According to r²SCAN+SOC, the (10-10) face of hexagonal Mg-Y-Au-Cu compound Mg3Y3AuCu2 (space group #189) (12.8 Å thin film) has a density of states within about 0.2 eV of the Fermi energy of 0.855 states/eV per atom.
At the GGA-PBEsol level, monoclinic GeSi4C4Sn (space group #8) shows a density of states within about 0.4 eV of the Fermi energy of 0.106 states/eV per atom.
At the r²SCAN level, the (101) face of tetragonal Ta-Rh-Pt compound Ta5RhPt4 (space group #123) (11.1 Å thin film) shows a computed bandgap energy of 0.00 eV.
According to mBEEF, the (001) face of tetragonal ZrNbSb (zirconium niobium antimonide) (space group #139) (14.9 Å thin film) has a density of states within about 0.2 eV of the Fermi energy of 0.627 states/eV per atom.
According to LDA, substitutional Cu on the Ni site in orthorhombic CaNi2O5 (calcium nickel oxide) (space group #63) (Cu doping level: 25%) (remark: not the ground state; doubtful) has a net spin magnetization integrated over the cell of 3.986 μ_B.
At the HISS level, the (11-20) face of rhombohedral Ti-Ir-Rh-Al compound TiIr2RhAl4 (space group #166) (8.5 Å thin film) (remark: not the ground state) shows a density of states within about 0.2 eV of the Fermi energy of 0.314 states/eV per atom and a spin polarisation in the vicinity of the Fermi level of -12.24 %.
According to GGA-PBEsol, orthorhombic Hf-Fe-Co compound Hf6Fe5Co (space group #71) (remark: without LO-TO splitting) has a highest Γ-point phonon frequency of 234 cm⁻¹.
According to rMS-RPBEl, substitutional Cd on the Mg site in hexagonal Mg-Pd-Sn compound Mg2Pd3Sn3 (space group #193) (1 in every 8 substituted) has a density of states within about 0.4 eV of the Fermi energy of 0.328 states/eV per atom.
At the rVV10 level, a free-standing 2D crystal of monoclinic VSnS4 (vanadium tin sulfide) (space group #13) (2L) shows an ionization energy of 6.07 eV.
According to r²SCAN, a (001) film of ZnInGa (about 12 Å thick (on the ordered crystal's own axes)) (remark: doubtful) has a density of states within about 0.2 eV of the Fermi energy of 0.353 states/eV per atom.
According to r²SCAN, a neutral H interstitial in Ba2Au4Zn3Ga (space group P-4m2) (30-atom cell) has a density of states within about 0.4 eV of the Fermi energy of 0.415 states/eV per atom.
At the rVV10 level, cubic Ni-Cu-Al compound NiCuAl2 (space group #225) shows a density of states within about 0.4 eV of the Fermi energy of 0.238 states/eV per atom.
At the GGA-PBEsol level, triclinic MoW3Os2Te8 (molybdenum tungsten osmium telluride) (space group #1) shows a V/N of 24.7 A^3/atom.
At the HSE06 level, substitutional Cl on the Se site in hexagonal NaSe (sodium selenide) (space group #194) (1 in every 16 substituted) shows a computed max. energy gap near EF of 0.708 eV, a computed energy separation between the highest filled and lowest empty states of 0.643 eV, a net spin magnetization integrated over the cell of 1 μ_B and a maximum spin magnetic moment on a single atom of 0.460 μ_B.
At the HSE12s level, tetragonal Cs5HF4 (space group #87) shows a computed smallest direct gap of 4.748 eV.
At the HSE06 level, YbCdGe (space group P31m) shows a density of states within about 0.4 eV of the Fermi energy of 0.102 states/eV per atom.
At the GGA-PBEsol level, La2FePdO6 (space group R-3) (remark: not the ground state) shows a C13 of 95.63 GPa, a C33 of 187.5 GPa, a C44 of 12.85 GPa, a maximum spin magnetic moment on a single atom of 2.697 μ_B, a Hill-averaged Poisson ratio of 0.436 and a polycrystalline longitudinal elastic wave velocity vl of 4.794 km/s.
According to GGA-PBEsol, a neutral vacant Ir site (site 1 of 3) in orthorhombic Ca2Ir5B4 (calcium iridium boride) (space group #69) (relative to the pure elements, supercell of 44 atoms) has an E_form of 3.14 eV.
According to SevenNet-l3i5+D3(BJ) (machine-learned potential), the (010) face of monoclinic CaBiO2Cl (space group #11) (8.2 Å thin film) has a γ_surf of 0.69 J m-2.
At the GGA-PBEsol level, substitutional C on the O site (site 2 of 4) in monoclinic CaGa4O7 (calcium gallium oxide) (space group #15) (C doping level: 3.57%) shows a net spin magnetization integrated over the cell of 2 μ_B and a maximum spin magnetic moment on a single atom of 1.042 μ_B.
According to HSE06, monoclinic La3Pt2Ge4 (lanthanum platinum germanide) (space group #12) has a bulk modulus B of 92 GPa.
According to WC, the (100) face of tetragonal Pd-Au compound Pd8Au (space group #139) (4.1 Å thin film) has a work function φ of 4.53 eV.
At the HSE06 level, the (010) face of monoclinic Pt-Cu-Al compound PtCu2Al (space group #12) (5.5 Å thin film) (remark: doubtful: it includes the strain energy of another functional's geometry) shows a γ_surf of 1.78 J m-2.
According to GGA-PBEsol, substitutional Sr on the Mg site in orthorhombic MgW2O6 (magnesium tungsten oxide) (space group #31) (1 in every 4 substituted) (remark: doubtful: this method may have relaxed the cell to another structure than the given one) has a density of states within about 0.4 eV of the Fermi energy of 0.288 states/eV per atom.